Crystal & Space group & Method & Result \\
\hline
Al$_3$Fe$_4$Ti & P4/mmm & DFT (r2SCAN) & plasma frequency 2.59 eV; rms Fermi velocity 2.75 ×10⁵ m/s; resistivity times mean free path 21.9 ×10⁻¹⁶ Ω m²; lowest plasma frequency 2.50 eV; highest plasma frequency 2.64 eV; resistivity times mean free path along best axis 20.6 ×10⁻¹⁶ Ω m² \\
AuRbH$_3$ & I4/mmm & DFT (r2SCAN) & electrons per atom (filled shells, Rb 4p) 6.0; band centre from the valence band top (filled shells, Rb 4p) -10.47 eV; electrons per atom (filled shells, Au 5d) 9.6; band centre from the valence band top (filled shells, Au 5d) -3.30 eV; electrons per atom (filled shells, H 1s) 1.3; band centre from the valence band top (filled shells, H 1s) -3.17 eV \\
C$_{15}$H$_{17}$NO & P2$_1$ & r2SCAN+rVV10 & electrons per atom (filled shells, C 2p) 2.9; band centre from the valence band top (filled shells, C 2p) -4.26 eV; electrons per atom (filled shells, H 1s) 0.8; band centre from the valence band top (filled shells, H 1s) -5.41 eV; electrons per atom (filled shells, O 2p) 4.6; band centre from the valence band top (filled shells, O 2p) -3.14 eV \\
Sn$_3$InSr$_2$ & Cm & DFT (r2SCAN) & reflectance (450 nm) 59 %; reflectance (550 nm) 57 %; reflectance (633 nm) 54 %; reflectance (650 nm) 54 % \\
CaKI$_3$ & Cmcm & r2SCAN shifted to the HSE06 gap + spin-orbit coupling & refractive index at 589 nm (along a) 1.93; refractive index at 589 nm (along b) 1.92; refractive index at 589 nm (along c) 1.93 \\
Sr$_6$N$_3$HCl$_2$ & P$\bar{3}$m1 & DFT (r2SCAN) & hole mass (in the ab plane) 11 m_e \\
Ni$_4$Ti$_2$HfSb$_4$ & I$\bar{4}$2m & DFT (r2SCAN) & calculated band gap 0.80 eV \\
AgTeBr4 & Cccm & r2SCAN+rVV10 & plasma frequency 4.08 eV; rms Fermi velocity 11.3 ×10⁵ m/s; resistivity times mean free path 33.5 ×10⁻¹⁶ Ω m²; lowest plasma frequency 0.28 eV; highest plasma frequency 5.05 eV; resistivity times mean free path along best axis 21.8 ×10⁻¹⁶ Ω m² \\
CrNb2O6 & C2/m & r2SCAN+U & formation energy -2.74 eV per atom \\
C$_{12}$H$_{26}$Br$_2$CaN$_6$O$_8$ & P$\bar{1}$ & r2SCAN+rVV10 & elastic constant (C11) 34.2 GPa; elastic constant (C12) 10.3 GPa; elastic constant (C13) 12.1 GPa; elastic constant (C22) 23.7 GPa; elastic constant (C23) 12.1 GPa; elastic constant (C33) 44.1 GPa \\
Ti$_2$MgS$_4$ & C2/m & DFT (r2SCAN) & formation energy -1.62 eV per atom \\
Rb3Cu2Br2Cl5 & I4/mmm & r2SCAN+rVV10 & formation energy -1.48 eV per atom \\